Computed values

formula; symmetry; case; functional; remark; theoretical direct gap E_g,dir [eV]
(112̄0) RbNbCl₆ surface; R3̄m; 9.6 Å film; HSE12s; -; 3.522
(100) Ga₄AlPSb₄ surface; Imm2; 8.5 Å film; rev-vdW-DF2; -; 0.295
(010) CsRbPb₂Bi₂ surface; Imm2; 10.5 Å film; HSE06 hybrid DFT; -; 0.805
Sr5O4; I4/m; -; r2SCAN+D3(BJ)-ATM; doubtful: the gap is so narrow that the bands may be crossed or inverted; 1.018